Task: estimate the rev-vdW-DF2 result for antiperovskite Ca₃SnO (under uniaxial strain of -1.5% in the [111] direction) (remark: doubtful).
Answer: wavenumber of the lowest-lying optical phonon at the Brillouin zone centre (negative if imaginary) 114.8 cm^-1

Q: What does HSE06 give for CdZn₃Se₂Te₂ (Cm, monoclinic) (biaxial ε_∥ = +2.4%, (001) plane)?
A: The wavenumber of the lowest-lying optical phonon at the Brillouin zone centre (negative if imaginary) is 42.90 cm^-1.

Task: estimate the HSE06 result for TaPd₂Ni (P4/mmm, tetragonal) (biaxial ε_∥ = -3.6%, (001) plane).
Answer: wavenumber of the lowest-lying optical phonon at the Brillouin zone centre (negative if imaginary) 93.30 cm^-1

Task: estimate the PBEsol result for Na₂PdC₂ (P3̄m1, trigonal).
Answer: wavenumber of the lowest-lying optical phonon at the Brillouin zone centre (negative if imaginary) 87.28 cm^-1, average lattice thermal conductivity at 300 K 5.365 W/mK, κ_L perpendicular to c at 300 K 1.812 W/mK, lattice thermal conductivity in the c direction at 300 K 12.47 W/mK and mean phonon thermal conductivity κ_ph at 300 K, excluding phonon-isotope scattering 5.452 W/mK

Q: What does HSE06 give for Pd₂AuZn₃ (P4/mmm, tetragonal) (biaxial ε_∥ = +0.5%, (001) plane)?
A: The wavenumber of the lowest-lying optical phonon at the Brillouin zone centre (negative if imaginary) is 59.56 cm^-1.

Task: estimate the PBEsol result for MgLu₂GeO₆ (R3, rhombohedral) (biaxial ε_∥ = -1.2%, (0001) plane).
Answer: wavenumber of the lowest-lying optical phonon at the Brillouin zone centre (negative if imaginary) 126.0 cm^-1, average high-frequency dielectric constant 4.162, direction-averaged n(0) 2.040 and n_e − n_o -0.037

Q: What does rVV10 give for VMoSe₃Te (P3m1, trigonal)?
A: The wavenumber of the lowest-lying optical phonon at the Brillouin zone centre (negative if imaginary) is 23.34 cm^-1.

Q: What does r2SCAN give for Cs₂AuCl (P4/mmm, tetragonal)?
A: The wavenumber of the lowest-lying optical phonon at the Brillouin zone centre (negative if imaginary) is 42.93 cm^-1.

Q: What does PBE0 give for Rb₂SrMgBi₂ (P4̄m2, tetragonal) (cell parameters taken from Cs₂SrMgBi₂)?
A: The wavenumber of the lowest-lying optical phonon at the Brillouin zone centre (negative if imaginary) is 41.29 cm^-1.

Q: What does LDA give for Li₂H₄O₂BrI (Pmm2, orthorhombic) (under uniaxial strain of +1% in the [001] direction)?
A: The wavenumber of the lowest-lying optical phonon at the Brillouin zone centre (negative if imaginary) is 50.39 cm^-1, the average high-frequency dielectric constant is 3.409 and the direction-averaged n(0) is 1.846.

Q: What does HSE06 give for Cd3In3P3Se2S (Cm) (at 0.5 GPa)?
A: The wavenumber of the lowest-lying optical phonon at the Brillouin zone centre (negative if imaginary) is 46.66 cm^-1.

Q: What does MACE-MPA-0 (machine-learned potential) give for SrPtP (P6̄m2, hexagonal)?
A: The wavenumber of the lowest-lying optical phonon at the Brillouin zone centre (negative if imaginary) is 97.86 cm^-1.

Q: What does BEEF-vdW give for MgNbZn₂ (Fm3̄m, cubic)?
A: The wavenumber of the lowest-lying optical phonon at the Brillouin zone centre (negative if imaginary) is 157.2 cm^-1.

Q: What does rVV10 give for At₂Cl (C2, monoclinic) (cell parameters taken from At₂Br)?
A: The wavenumber of the lowest-lying optical phonon at the Brillouin zone centre (negative if imaginary) is 17.34 cm^-1.

Task: estimate the PBEsol result for L12 AlCu₃.
Answer: wavenumber of the lowest-lying optical phonon at the Brillouin zone centre (negative if imaginary) 166.1 cm^-1

Task: estimate the rev-vdW-DF2 result for GeSe₂ (R3̄m, rhombohedral) (cell parameters taken from HfSe₂).
Answer: wavenumber of the lowest-lying optical phonon at the Brillouin zone centre (negative if imaginary) 87.16 cm^-1

Q: What does PBEsol give for As₄SiS₈ (F4̄3m, cubic)?
A: The wavenumber of the lowest-lying optical phonon at the Brillouin zone centre (negative if imaginary) is 63.53 cm^-1, the average high-frequency dielectric constant is 11.33, the direction-averaged n(0) is 3.366 and the n_e − n_o is 0.000.

Q: What does r2SCAN give for TeO₂ (Fdd2, orthorhombic) (remark: doubtful: it relaxed to a cell whose proportions differ from the given one's by over 8%)?
A: The wavenumber of the lowest-lying optical phonon at the Brillouin zone centre (negative if imaginary) is 143.9 cm^-1.

Q: What does PBEsol give for Ca₂CdSe₃ (Immm, orthorhombic)?
A: The wavenumber of the lowest-lying optical phonon at the Brillouin zone centre (negative if imaginary) is -62.63 cm^-1.

Q: What does HSE06 give for V₄NiPd (Cmmm, orthorhombic) (biaxial ε_∥ = +1.5%, (001) plane)?
A: The wavenumber of the lowest-lying optical phonon at the Brillouin zone centre (negative if imaginary) is 71.23 cm^-1.

Task: estimate the r2SCAN result for HfZn (P4/nmm, tetragonal).
Answer: wavenumber of the lowest-lying optical phonon at the Brillouin zone centre (negative if imaginary) 104.7 cm^-1

Q: What does PET-OMat-S (machine-learned potential) give for Ga₃AlN₃Sb (Cm, monoclinic) ((001) in-plane biaxial strain of +2.4%, no out-of-plane cell relaxation)?
A: The wavenumber of the lowest-lying optical phonon at the Brillouin zone centre (negative if imaginary) is 101.8 cm^-1.

Q: What does PBEsol give for Ru₃Ni₂Al₅ (P4/mmm, tetragonal)?
A: The wavenumber of the lowest-lying optical phonon at the Brillouin zone centre (negative if imaginary) is 87.28 cm^-1, the ρ_ab (phonon-limited, 300 K) is 10.92 μΩ cm, the c-axis resistivity due to electron-phonon scattering at 300 K is 24.99 μΩ cm, the λ_ep is 0.300 and the electron mean free path (EMFP) at 300 K is 8.481 nm.

Q: What does PBEsol give for MgAlGaSnAs₄ (I4̄, tetragonal)?
A: The wavenumber of the lowest-lying optical phonon at the Brillouin zone centre (negative if imaginary) is 65.99 cm^-1.